Calculated properties

RPBE//rev-vdW-DF2 predicts that HCOOH adsorbed on the Ru(10-15) surface with 1.8 preadsorbed Cp ligands per nm² (1.69 nm² cell) (remark: the same calculation in rev-vdW-DF2 missed its lab check on clean surfaces; an adsorbed state may be short-lived; the clean surface's cell may differ in width) has a ΔΔE_ads vs. clean surface (positive = weaker binding) of 0.07 eV.